S substituting for Al at the metastable form of the coincidence interface of RuAl(110) with O-terminated α-quartz SiO2(0001), most stable site, solute coverage 1 atom per 1.26 nm², 10:6 coincidence cell, 0° rotation, SiO2 strained 1.1% and -1%
functional: r2SCAN
remark: an idealized interface, with no sites tried inside the SiO2; the partner has distorted; the clean interface may be only metastable; may not be fully relaxed; the host has moments that may be an artifact; the interface was relaxed in a higher electronic state
shortest S-Ru distance from the solute: 2.26 angstrom
shortest S-Al distance from the solute: 2.52 angstrom
Bader charge of the S solute: -0.80 e
sulfur solute atomic volume from Voronoi analysis: 18.3 Å3

H-terminated Si0.5Ge0.5(001)-(2×1) apart from the reaction site, pseudomorphically strained to Si (−2.0%), reaction Cl* + H* → HCl(g) (recombinative desorption) at the two atoms of one dimer (Si-Cl and Si-H), surface cell area 2.36 nm²
functional: RPBE//r2SCAN+rVV10
remark: not checked against measurements; one random arrangement of the alloy
overall reaction energy, products separated: 2.39 eV
surface reaction energy excluding product desorption: 2.39 eV
product desorption energy: 0.00 eV

reaction Ir(MeCp)(chd)* + O* → Ir(chd)* + cyclo[C(CH3)(O)CHCHCHCH]* on Ir(111), chd: 1,3-cyclohexadiene
functional: harmonic transition-state theory on optB88-vdW//rev-vdW-DF2
remark: the same calculation in rev-vdW-DF2 missed its lab check on barriers; the path may rise further; only an estimate, as no saddle converged
log10(k_f/s⁻¹) at 200 °C, per site at unit coverages: 5.9
log10(k_f/s⁻¹) at 300 °C, per site at unit coverages: 7.1
log10(k_f/s⁻¹) at 400 °C, per site at unit coverages: 7.9
300 °C reverse rate constant per site at unit coverages, log10(k/s⁻¹): -13.5

H interstitial in low-density amorphous InGaZnO4 (5.53 g/cm³), mean over O sites coordinated by 2 In and 1 Ga
functional: r2SCAN
remark: a learned potential made the glass; not checked against measurements
energy offset from the mean O site, q = +1: -0.02 eV